formula  space group  method  result  lab value
α-lanthanum metaborate  -  r2SCANh  electronic permittivity 3.06; lowest optical vibration at Γ 107 cm⁻¹; highest vibration at Γ, with the longitudinal shift 1571 cm⁻¹  -
AlVO4  P-1  r²SCAN  electronic permittivity 3.61; lowest optical vibration 100 cm⁻¹; highest vibration at Γ, with the longitudinal shift 1084 cm⁻¹  -
Cs$_2$MnSnTe$_4$ (cesium manganese tin telluride)  Fddd  PBEsol+U, on the structure from r2SCAN+rVV10  electronic permittivity 6.75  -
K$_2$Ga$_4$O$_7$ (potassium gallium oxide)  C222$_1$  PBE0  electronic permittivity 2.84; lowest optical vibration at Γ -23 cm⁻¹; highest vibration at Γ, with the longitudinal shift 883 cm⁻¹  -
O7 Si2 Ti2  C2/m  HSE06, on the structure from r2SCAN+rVV10  electronic permittivity 3.40  -
Sr$_6$Nb$_2$O$_{11}$ (strontium niobium oxide)  P1  r2SCANh  electronic permittivity 3.61; lowest optical vibration at Γ 47 cm⁻¹; highest vibration at Γ, with the longitudinal shift 798 cm⁻¹  -
GaAl$_2$N$_3$ (gallium aluminum nitride)  Cmc2$_1$  r²SCAN  electronic permittivity 4.57; lowest optical vibration at Γ 183 cm⁻¹; highest vibration at Γ, with the longitudinal shift 876 cm⁻¹; mean frequency of the polar vibrations 592 cm⁻¹  -
Rb$_2$SnO$_2$ (rubidium tin oxide)  P2$_1$2$_1$2$_1$  HSEsol  electronic permittivity 3.49; lowest optical vibration at Γ 31 cm⁻¹; highest vibration at Γ, with the longitudinal shift 651 cm⁻¹  -
tetragonal YLF  -  r2SCAN0  electronic permittivity 2.13; lowest optical vibration at Γ 146 cm⁻¹; highest vibration at Γ, with the longitudinal shift 598 cm⁻¹  -
K$_3$Lu(PO$_4$)$_2$ (potassium lutetium double phosphate)  P$\bar{3}$  r2SCAN0  electronic permittivity 2.47; lowest optical vibration at Γ 14 cm⁻¹; highest vibration at Γ, with the longitudinal shift 1218 cm⁻¹  -
SrCa$_3$O$_4$ (strontium calcium oxide)  Pm$\bar{3}$m  r2SCAN0  electronic permittivity 3.22; lowest optical vibration at Γ 157 cm⁻¹; highest vibration at Γ, with the longitudinal shift 566 cm⁻¹  -
In$_2$S$_3$ (indium sulfide)  I4$_1$md  r²SCAN  electronic permittivity 4.44  In2S3 (I41/amd): electronic permittivity = 6.5
PbNi(BO3)2  R-3  HSE06, on the structure from r2SCAN+U  electronic permittivity 4.08  -
Ca$_2$Sn$_3$O$_8$ (calcium tin oxide)  C2/m  r²SCAN  electronic permittivity 3.44; lowest optical vibration at Γ 121 cm⁻¹; highest vibration at Γ, with the longitudinal shift 661 cm⁻¹; mean frequency of the polar vibrations 308 cm⁻¹  -
Ba$_3$W$_2$O$_9$ (barium tungsten oxide)  C2/c  HSE06  electronic permittivity 4.13; lowest optical vibration at Γ 28 cm⁻¹; highest vibration at Γ, with the longitudinal shift 908 cm⁻¹  -
FeTiO$_3$ (iron(II) titanate)  P$\bar{1}$  HSE06, on the structure from r2SCAN+U  electronic permittivity 5.27  -
As1 In4 P3  Amm2  HSE06  electronic permittivity 9.71; lowest optical vibration at Γ 51 cm⁻¹; highest vibration at Γ, with the longitudinal shift 338 cm⁻¹  -
Rb$_2$NaMnF$_6$ (rubidium sodium manganese fluoride)  I4/mmm  HSE06, on the structure from r2SCAN+U  electronic permittivity 2.15  -
O1 Sr2 Te1  P4/nmm  HSEsol  electronic permittivity 4.35; lowest optical vibration at Γ 25 cm⁻¹; highest vibration at Γ, with the longitudinal shift 386 cm⁻¹  -
corundum-type Mg4Ta2O9  P-3c1  r²SCAN  electronic permittivity 3.59; lowest optical vibration at Γ 77 cm⁻¹; highest vibration at Γ, with the longitudinal shift 818 cm⁻¹  -
Li2 O6 Te1 Zr1  R3  HSE06  electronic permittivity 3.75; lowest optical vibration at Γ 154 cm⁻¹; highest vibration at Γ, with the longitudinal shift 853 cm⁻¹  -
NaO$_3$ (sodium ozonide)  Imm2  HSE06, on the structure from r2SCAN  electronic permittivity 2.32  -
Cu2MgSiSe4  Pmn21  r²SCAN  electronic permittivity 7.04; lowest optical vibration at Γ 45 cm⁻¹; highest vibration at Γ, with the longitudinal shift 433 cm⁻¹; polar coupling factor 1/ε∞ − 1/ε0 0.0307  -
MgMoN$_2$ (magnesium molybdenum nitride)  P6$_3$/mmc  r²SCAN  electronic permittivity 11.17; lowest optical vibration at Γ 124 cm⁻¹; highest vibration at Γ, with the longitudinal shift 799 cm⁻¹; mean frequency of the polar vibrations 391 cm⁻¹  -